Computed values

We ran HSE06 ΔSCF on r²SCAN+rVV10 geometries on an O atom (bonded to C and Si) of intact adsorbed (3-aminopropyl)triethoxysilane on hydroxylated (-111) surface of monoclinic HfO2 with 2.3 terminal and 2.3 bridging OH groups per nm² (adsorbed at a surface density of 0.76 × 10¹⁴ per cm²) (remark: not checked against measurements; partly dissociated, with a bond stretched by over 18%; a bond of the surface opens) and found that its core-level O 1s binding-energy shift (relative to O bonded to C and Si in gaseous APTES) is -0.84 eV.

We ran LAK ΔSCF on r²SCAN geometries on the O atom (of those within 4 Å) whose 1s level changes most at an O vacancy holding two H (charge 0) in low-density amorphous InGaZnO4 (4.75 g/cm³) (remark: not checked against measurements; a learned potential made the glass) and found that its mean O 1s core-level binding-energy shift over 8 sites (relative to the O mean in the defect-free film) is -0.06 eV, its O 1s core-level binding energy shift relative to the O average in the defect-free film (minimum over 8 sites) is -0.58 eV, its O 1s BE shift vs. the defect-free film's O mean (highest of 8 sites) is 0.60 eV and its 1-standard-deviation spread of the O 1s XPS chemical shift over 8 sites is 0.36 eV.

We ran r²SCAN ΔSCF on an O atom (neighbours Ga at 1.86 Å (which has 5 O), Ga at 1.89 Å (5 O), Zn at 1.98 Å (5 O); 3.01 Å from the defect) at interstitial H (charge -1; as H on metal; nearest metals Ga at 1.6 Å, Ga at 2.4 Å, Ga at 2.9 Å, Ga at 3.0 Å and Zn at 3.1 Å) in gallium zinc oxide (amorphous, 5 Ga per 1 Zn) (remark: not checked against measurements; a learned potential made the glass; usually not the lowest form at this charge; without the cell's charged background, about 0.2 eV higher per unit of positive charge) and found that its ΔBE(O 1s) relative to the O mean in the defect-free film is -0.61 eV.

When Se replacing O in bixbyite In2O3 (charge 0, atom: O with 4 In at 2.14 to 2.28 Å, 2.8 Å from the defect) is calculated with HSE06 ΔSCF on r²SCAN geometries (remark: such values missed their lab check), the O 1s core-level binding energy shift from the defect-free crystal is -0.32 eV.

We ran RPBE ΔSCF on r²SCAN+rVV10 geometries on an O atom (in Cl3MoO; bonded to Mo) of reacted MoOCl4 (split into Cl3MoO (on Mo and O) and Cl (on Mo)) on Mo(110), with half a layer of O in threefold hollows (2×1) (coverage 0.89 per nm²) (remark: not checked against measurements; other products may be lower) and found that its O 1s core-electron binding energy shift (ΔCEBE) relative to O bound to Mo in an isolated MoOCl4 molecule once the adsorbate-free substrate's work function is added is -3.52 eV.

When As replacing Si in α-quartz SiO2 (charge -1, atom: O with 1 Si at 1.61 Å and 1 As at 1.83 Å, 1.8 Å from the defect) is calculated with r²SCAN ΔSCF (remark: such values missed their lab check), the O 1s core-level binding energy shift from the defect-free crystal is -2.13 eV, the initial-state term of ΔEB(O 1s) (defective minus perfect crystal) is -1.45 eV and the final-state contribution to the O 1s core-level shift relative to the perfect crystal is -0.68 eV.

We ran HSE06 ΔSCF on r²SCAN geometries on an O atom (of a hydroxyl; neighbours In at 2.16 Å (which has 6 O), In at 2.17 Å (6 O), In at 2.38 Å (5 O); H at 1.003 Å; 1.0 Å from the defect) at interstitial H (charge +1; as a hydroxyl; nearest metals Zn at 2.4 Å, In at 2.7 Å, In at 2.9 Å, In at 2.9 Å and In at 2.9 Å) in amorphous 5:1:3 indium-gallium-zinc oxide (remark: a learned potential made the glass; includes a lasting rearrangement of the glass; without the cell's charged background, about 0.2 eV higher per unit of positive charge) and found that its ΔBE(O 1s) relative to the O mean in the defect-free film is 0.68 eV.

When Sn replacing Y in cubic Y2O3 (charge -1, on the Y site with 6 O at 2.28 Å, atom: O with 3 Y at 2.17 to 2.27 Å and 1 Sn at 2.55 Å, 2.5 Å from the defect) is calculated with r²SCAN ΔSCF (remark: such values missed their lab check), the O 1s core-level binding energy shift from the defect-free crystal is -0.78 eV, the initial-state term of ΔEB(O 1s) (defective minus perfect crystal) is -0.55 eV and the final-state contribution to the O 1s core-level shift relative to the perfect crystal is -0.23 eV.

We ran PBEsol ΔSCF on r²SCAN geometries on the complex formed by a H interstitial and F replacing O in monoclinic ZrO2 (space group P2_1/c, No. 14) (charge 0, on the O site with 3 Zr at 2.05 to 2.16 Å, atom: O with 4 Zr at 2.08 to 2.30 Å, 4.0 Å from the defect) (remark: such values missed their lab check) and found that its O 1s XPS chemical shift vs. the equivalent site in the defect-free crystal is 0.23 eV and its O 1s core-level shift with respect to the site-averaged pristine bulk value is 0.45 eV.

We ran PBEsol ΔSCF on r²SCAN+rVV10 geometries on an O atom (bonded to H and C, and to Si of the surface) of intact adsorbed iPrOH on bare Si(100), with buckled dimers (p(2×2)) (coverage 0.85 per nm²) (remark: not checked against measurements) and found that its core-level O 1s binding-energy shift (relative to O bonded to H and C in gaseous iPrOH) is 1.08 eV.

We ran r²SCAN ΔSCF on HSE06 geometries on an O atom (bonded to 2 Si at 1.63 to 1.64 Å with an angle of 125°; 2.8 Å from the defect's centre; 0.6 Å into the amorphous SiO2 from the interface) at a C dangling bond (backed by three Si) with added F (charge 0; 0.2 Å into the 4H-SiC from the interface) in a stack of SiO2/4H-SiC(11-20) (remark: atoms' shifts narrowly missed their lab check; one small model of the interface) and found that its O 1s binding energy shift relative to the average inside the defect-free amorphous SiO2 is -0.98 eV.

When an O atom (bonded to 3 In at 2.05 to 2.25 Å and 1 Hf at 2.26 Å; 0.7 Å into the amorphous In3GaZn2O8 from the interface) in a stack of HfO2 on In3GaZn2O8 (both amorphous) is calculated with HSE06 ΔSCF (remark: atoms' shifts narrowly missed their lab check; one small model of the interface), the ΔBE(O 1s) vs. the amorphous In3GaZn2O8 interior mean is 0.06 eV.

When an O atom (neighbours Ga at 1.85 Å (which has 4 O), Ga at 1.86 Å (3 O), Ga at 1.95 Å (5 O); 2.91 Å from the defect) at an O vacancy holding one H (charge +1; as H on metal; the missing O was bonded to 3 Ga; nearest metals Ga at 1.7 Å, Ga at 2.5 Å, Ga at 2.6 Å, Ga at 3.6 Å and Ga at 3.6 Å) in amorphous Ga2O3 is calculated with LAK ΔSCF on r²SCAN geometries (remark: not checked against measurements; a learned potential made the glass; includes a lasting rearrangement of the glass; without the cell's charged background, about 0.2 eV higher per unit of positive charge), the ΔBE(O 1s) relative to the O mean in the defect-free film is 0.32 eV.

We ran r²SCAN ΔSCF on an O atom (neighbours Ga at 1.86 Å (which has 5 O), Zn at 2.01 Å (5 O), In at 2.13 Å (6 O)) in amorphous 3:2:1 indium-gallium-zinc oxide (defect-free quenched configuration #2) (remark: not checked against measurements; a learned potential made the glass) and found that its ΔBE(O 1s) relative to the O mean in the defect-free film is -0.75 eV.

When an O atom (bonded to 2 Si at 1.65 to 1.66 Å with an angle of 138°; 2.3 Å from the defect's centre; 0.1 Å into the Si from the Si/SiO2 interface at the channel's upper face) at a Si dangling bond (backed by two Si and one O) with added Cl (charge 0; 0.2 Å into the Si from the Si/SiO2 interface at the channel's upper face) in a stack of HfO2 on SiO2/Si(001) is calculated with PBEsol ΔSCF on HSE06 geometries (remark: atoms' shifts narrowly missed their lab check; one small model of the interface), the O 1s core-level shift relative to the same atom in the defect-free structure is 0.15 eV, the initial-state component of the O 1s CLS vs. the same atom in the defect-free cell is 0.20 eV and the screening part of the defect-induced O 1s core-level shift (same atom, with vs. without the defect) is -0.05 eV.

We ran PBEsol ΔSCF on r²SCAN+rVV10 geometries on an O atom (in C6H15O3Si; bonded to C and Si) of reacted Si(OEt)4 (split into C6H15O3Si (on W) and C2H5O (on W)) on bare W(110) (coverage 0.88 per nm²) (remark: not checked against measurements; other products may be lower) and found that its core-level O 1s binding-energy shift (relative to O bonded to C and Si in gaseous Si(OEt)4, after adding the adsorbate-free surface's work function) is -0.76 eV.